Computed values

the bcc W Σ3[1-10](11-1)/(-1-15) ATGB was studied in r²SCAN, where its smallest distance between two W atoms equals 2.55 angstrom.